Calculated properties

Within GGA-PBEsol, LuRu3Si2 (P6/mmm) is found to have a K0 of 204 GPa.

Within GGA-PBE, C2Cr4SiZn (P-6m2) (+1.6% isotropic strain within the (0001) plane) is found to have a density of states within about 0.2 eV of the Fermi energy of 0.703 states/eV per atom, an energy relative to the unstrained structure of 5.674 meV per atom and a ⟨σ∥⟩ (tension positive) of 5.120 GPa.

Within GGA-PBE, Ga2N3Sc (P63mc) (uniaxially strained by +2.4% along [11-20], zero transverse strain) is found to have a mean NN distance of 2.002 angstrom, a minimum distance from Ga to its nearest neighbors of 1.975 angstrom and a first-shell Ga bond distance (max.) of 2.037 angstrom.

Within GGA-PBEsol, Ge2HfO8Zr (Cmm2) is found to have a calculated band-gap energy of 2.15 eV.

Within GGA-PBE, FeSeTe (Pmn21) (+1% isotropic strain within the (001) plane) is found to have an energy relative to the unstrained structure of 2.816 meV per atom and a ⟨σ∥⟩ (tension positive) of 2.446 GPa.

Within GGA-PBE, titanium monofluoride (P63mc) (under an applied pressure of 10 GPa) (remark: doubtful: it includes the strain energy of another functional's geometry) is found to have an enthalpy relative to the P42/mmc phase of -145.5 meV per atom.

Fe4Mn (I4/mmm) (biaxially strained by +2% in the (001) plane, cell otherwise fixed) was studied in GGA-PBE (remark: doubtful), where its mean NN distance equals 2.495 angstrom, its minimum distance from Mn to its nearest neighbors equals 2.495 angstrom and its first-shell Mn bond distance (max.) equals 2.515 angstrom.

Within LDA, a two-dimensional (2D) nanosheet of MoNbSe4 (biaxially strained in plane by +2.25%) is found to have a density of states within about 0.2 eV of the Fermi energy of 0.585 states/eV per atom.

Within GGA-PBEsol, a two-dimensional (2D) nanosheet of niobium diselenide is found to have a mean NN distance of 2.586 angstrom, a thickness between the outermost atoms of 3.341 angstrom, a lattice constant a of 3.420 angstrom and a mean distance d_avg of the 3 nearest atoms from the Se site of 2.586 angstrom.

O5SbTa (Pm) (under an applied pressure of 12 GPa) was studied in PET-OMat-S (machine-learned potential), where its volume per atom equals 12.6 Å^3/atom.

Within r²SCAN, CrB-type AlHf is found to have a volume per atom of 18.7 Å^3/atom.

Within r²SCAN, Ge2HfSi2Ti3 (Pm) (biaxially strained by -2.25% in the (001) plane, cell otherwise fixed) is found to have a density of states within about 0.2 eV of the Fermi energy of 0.275 states/eV per atom, an energy relative to the unstrained structure of 19.41 meV per atom and a ⟨σ∥⟩ (tension positive) of -8.880 GPa.

cubic aluminum nitride (F-43m) (-0.8% isotropic strain within the (001) plane) was studied in MEAM (force field), where its energy relative to the unstrained structure equals 0.817 meV per atom and its ⟨σ∥⟩ (tension positive) equals -1.606 GPa.

CoAuAs4 (C2/m) was studied in rev-vdW-DF2, where its volume per atom equals 18.2 Å^3/atom.

Within HSE, HfSSe (P21/m) is found to have a calculated smallest direct gap of 1.448 eV.

Co6AsP (C2) (-1.5% biaxial strain in the (010) plane, other dimensions held) was studied in PET-OMat-S (machine-learned potential), where its energy relative to the unstrained structure equals 6.812 meV per atom and its ⟨σ∥⟩ (tension positive) equals -6.722 GPa.